Calculated properties

HfO2(-111) (monoclinic, clean surface), O atom (in C5H7O2; bonded to C, and to Hf of the surface; one of 2 alike) of reacted acetylacetone (enol) (split into C5H7O2 (on Hf) and H (on O)), coverage = 0.76/nm2 / r²SCAN ΔSCF on r²SCAN+rVV10 geometries (remark: its lab check passed, but had no case like this; other products may be lower) / binding energy E_b of the oxygen 1s level with respect to the vacuum level of the surface without adsorbates (calibrated to one measured line) 536.79 eV / O 1s relative binding energy (substrate line set to zero) 1.31 eV / initial-state contribution to the substrate-referenced oxygen 1s binding-energy shift 0.53 eV / final-state contribution to the O 1s core-level shift relative to the substrate peak 0.78 eV
conversion of [Pd(H2O)4]²⁺ to the neutral complex [Pd(SO4)(H2O)3] in aqueous solution by uptake of SO4²⁻ and loss of H2O, ligand, in any protonation state: sulfate / PBE0-D3(BJ)/SMD//B3LYP-D4 with 12 explicit outer waters (remark: the same calculation in ωB97M-V/SMD missed its lab check; the method's mean absolute error on like measurements is 2.2 log units; a structure keeps a stray imaginary mode) / log10 K_assoc at T = 25 °C 9.2
NbAu2 (space group P6/mmm), crystal structure from r2SCAN / LAK (remark: the lattice has imaginary phonons at 295 K in one or more functionals) / ballistic conductance per unit area across the (0001) plane 0.600 ×10¹⁵ S/m² / ballistic conductance per unit area across the (10-10) plane 0.262 ×10¹⁵ S/m² / ballistic conductance per unit area across the (11-20) plane 0.268 ×10¹⁵ S/m² / ballistic conductance per unit area across the (10-11) plane 0.548 ×10¹⁵ S/m²
hydroxylated m-ZrO2(-111) with 4.5 bridging OH/nm², reaction C5H7O2* + H2 → Hacac + H* at a full inhibitor layer of acetylacetone (enol) (bound by Hacac + OH* → C5H7O2* + H2O; 3.0 per nm²), simulation cell cross-section 1.33 nm² / r²SCAN+rVV10 / d_TS(H–O) of the bond formed in the reaction 1.00 Å / d_TS(H–Zr) of the bond formed in the reaction 2.08 Å / H-H separation in the transition state, bond broken in the reaction 1.72 Å / O-Zr interatomic distance at the TS geometry (shorter of two bonds broken in the reaction) 2.32 Å / oxygen–zirconium distance in the transition state for the longer of the two such bonds broken in the reaction 2.40 Å / lower bound on the saddle-point imaginary frequency 632 1/cm
bare NiAl(110), surface Al atom (bonded to 6 Ni and 4 Al, and to Cl of the adsorbate; level with the adsorbate-free surface's top heavy atom; one of 2 alike) beside reacted SOCl2 (split into OS (on Al and Ni) and 2 × Cl (on Al and Ni)), coverage 1.08 per nm² / r²SCAN ΔSCF on r²SCAN+rVV10 geometries (remark: its lab check passed, but had no case like this; its calibration, in a metal, may not carry over; other products may be lower) / BE(Al 2p3/2) relative to the Fermi edge with single-line experimental calibration 72.58 eV
gaseous Se(NH2)(NEtMe), name: amido(ethylmethylamido)selenium / ωB97X-D3(BJ) / zero-point vibrational energy (ZPVE) 3.762 eV
adsorbed HI on the distorted bare c-TaN(100) surface, coverage 0.65 per nm², reacted: split into I (on Ta) and H (on Ta), 1 I-H bond opened / r²SCAN+rVV10 (remark: this method missed its lab check; the thin slab distorts; the surface is metastable, as it has a lower form; other products may be lower) / ΔE_ads, reactive, from the gas phase (exothermic < 0) -3.07 eV
dissociative electron attachment to gas-phase Ni(NH3) giving Ni⁻ + NH3 / r²SCAN-D4//ωB97X-D3(BJ) (remark: not checked against measurements; a ground state's spin is unsure) / 0 K thermochemical threshold energy -0.29 eV
hydroxylated rutile SnO2(110) (4.7 terminal OH nm⁻², 4.7 bridging OH nm⁻²), reaction O-H* + SnI4 → O-SnI3* + HI (first ligand exchange), periodic surface cell, 1.29 nm² / HSE06-D3(BJ)//r²SCAN+rVV10 (remark: r2SCAN+rVV10 missed its lab check on barriers; a higher saddle may lie on the way; no saddle was found; other bonds change too; sensitive to the slab's thickness) / E_a (relative to the adsorbed state) 1.12 eV
a-Al2O3 (7.2 OH/nm²), reaction MoCl5 → MoCl4* + Cl* at a full inhibitor layer of hexanethiol (bound by HexSH + OH* → C6H13S* + H2O; 4.5 per nm²), lateral cell area 1.11 nm², under 10 Pa of gas / transition-state theory on rev-vdW-DF2//r²SCAN+rVV10 (remark: not checked against measurements; a higher saddle may lie on the way; a surface atom is drawn up, over an unknown barrier; an unconfirmed saddle; one patch of a glass that a learned potential made; the slab has a lower form; with estimated vibrations) / log10 of the forward rate constant from the adsorbed state (s⁻¹) at 400 °C -3.1
wurtzite AlN (space group P63mc), Si on Al's site, charge +1, no free-carrier scattering, 1e20 defects/cm³, averaged over directions / PBEsol (partly with r²SCAN force constants) + T-matrix and Boltzmann transport (remark: the same calculation in r2SCAN missed its lab check on dopants that give free carriers; the defect's scattering is probably a little low) / lattice thermal conductivity at 300 K with a boundary scattering length of 20 nm 33.7 W/(m K) / lattice thermal conductivity at 300 K with a boundary scattering length of 100 nm 88.0 W/(m K) / lattice thermal conductivity at 300 K with a boundary scattering length of 1000 nm 184 W/(m K)
a-SiO2 on a-InGaZnO4 (model 2), O atom (bonded to 2 Ga at 1.93 to 1.99 Å and 2 Zn at 2.11 Å; 3.9 Å from the defect's centre; 3.9 Å into the amorphous InGaZnO4 from the interface) at N on O's site with added H (charge 0; 0.6 Å into the amorphous InGaZnO4 from the interface) in a stack / HSE06 ΔSCF (remark: atoms' shifts narrowly missed their lab check; one small model of the interface) / O 1s core-level shift relative to the same atom in the defect-free structure -0.03 eV